Computed values

Within r²SCAN, CdIn2SeTe3 (P1, #1) is found to have a cell parameter a of 6.260 Å, a cell length b of 6.284 Å and a cell parameter along the c axis of 7.559 Å.

Within PBEsol, neutral Zn on the Pt site (ZnPt) in Pt2PdZn4 (I4/mmm, #139) (supercell size: 28 atoms) is found to have a DOS near E_F (about ±0.4 eV) of 0.290 states/eV per atom.

Within LDA, Al on the Pb site (AlPb) (site 3 of 6) in Pb6SnSe4Te3 (Cm, #8) (substitution level 1/18) is found to have a theoretical largest gap near E_F of 0.325 eV and a theoretical E_gap (HOMO-LUMO) of 0.000 eV.

Pt2Ni2Cu3Ru (I4mm, #107) was studied in PBEsol, where its atomic volume equals 12.4 A^3/atom.

Within rVV10, Cl substituting for Se (site 2 of 3) in Hf2Se3Te (Pm) (1 in 12) is found to have a DOS near E_F (about ±0.4 eV) of 0.282 states/eV per atom.

Within mBEEF, the (010) surface plane of NbCo (Pnma, #62) (5.9 Å thick layer) is found to have a DOS near E_F (about ±0.2 eV) of 1.003 states/eV per atom.

Zr2Ni3CuGa2 (P3m1, #156) was studied in SevenNet-0 (machine-learned potential), where its atomic volume equals 14.9 A^3/atom.

Within HSE03, the (0001) surface plane of TiMo2 (P-3m1, #164) (8.3 Å thick layer) is found to have a DOS near E_F (about ±0.2 eV) of 0.874 states/eV per atom.

Neutral B on the As site (BAs) in Ga2AlBAs4 (P-42m, #111) (64-atom simulation cell, with respect to the elemental phases) was studied in PBEsol, where its ΔE_f equals 2.36 eV.

Within r2SCAN+rVV10, a neutral N vacancy (VN) (next to 3 Sc and 3 Ti) in Sc3Ti5N8 (R-3m, #166) (32-atom simulation cell, with respect to the elemental phases) is found to have a ΔE_f of 4.14 eV.

Within OFR2, LaPt4Si (Cmmm, #65) is found to have a reflectivity at 589 nm of 60.28 %, a RI at 589 nm of 2.693, an optical extinction coefficient at a wavelength of 589 nm of 3.672, a RI at 193 nm of 1.798 and an optical extinction coefficient at a wavelength of 193 nm of 1.625.

Within r2SCAN+D3(BJ)-ATM, Nb2WVS8 (Pmm2, #25) (remark: doubtful: it includes the strain energy of another functional's geometry) is found to have a formation energy from the elements of -1.16 eV per atom.

Within HSE06, the (11-20) surface of BeCd4SSe4 (R3m) (6.2 Å film) is found to have an ionisation energy of 6.26 eV.

Within MACE-MPA-0 (machine-learned potential), BaCo2Si2 (I4/mmm) is found to have a lowest optical phonon frequency at Γ (imaginary shown as negative) of 110.7 cm-1.

ZrVSe4 (P2/m, #10) was studied in TM, where its magnetization M equals 0.19 Bohr magnetons per atom.

Cr2Rh3Pt4 (C2/m, #12) was studied in PBEsol (remark: not the ground state), where its isotropic aggregate V_P equals 5.237 km/s, its polycrystalline transverse sound velocity equals 2.975 km/s and its Θ_D (elastic) equals 410.4 K.

Sc2TaC2 (C2/c, #15) was studied in PBEsol, where its atomic volume equals 14.2 A^3/atom.

Within PET-MAD-S 1.6 (machine-learned potential), Sc2HfZr3Zn6 (I4mm, #107) is found to have a Hill-averaged shear modulus G_H of 27.22 GPa, a polycrystalline Young's modulus (Hill) of 74.44 GPa, a highest zone-center phonon frequency of the computed cell of 239.3 cm-1, a mixing energy relative to ScZr2Zn3 and ScHf2Zn3 in the P4/mmm structure of 0.933 meV/atom, a Hill-averaged Poisson ratio of 0.367 and an isotropic aggregate V_P of 4.287 km/s.

Within r²SCAN, the (001) surface plane of NbRh8 (I4/mmm, #139) (7.6 Å thick layer) is found to have a surface energy of 2.73 J m-2.

Within r2SCAN+D3(BJ), neutral interstitial Ga (Ga(i)) in In4Ga4S3Se5 (P3m1, #156) (48-atom simulation cell, with respect to the elemental phases) (remark: doubtful: it includes the strain energy of another functional's geometry) is found to have a ΔE_f of 1.66 eV.

Zn substituting for Cu in NaCu3V4O12 (Im-3) (1 in 6) was studied in HSE06, where its energy of substitution equals -1.72 eV.

Within PBEsol, La2YScO6 (P21/c, #14) is found to have a lowest optical phonon frequency at Γ (imaginary shown as negative) of 84.28 cm-1.

Within r²SCAN, the (100) surface plane of TaNb2Ge2 (P4/mbm, #127) (6.8 Å thick layer) is found to have an avg. NN distance r_NN of 2.627 Å, a height difference between the highest and lowest nuclei in the film of 5.517 Å and a shortest interatomic distance of 2.602 Å.

ordered Ga0.4Al0.6P (C2, #5) was studied in r²SCAN, where its theoretical largest gap near E_F equals 1.915 eV and its theoretical E_gap (HOMO-LUMO) equals 1.915 eV.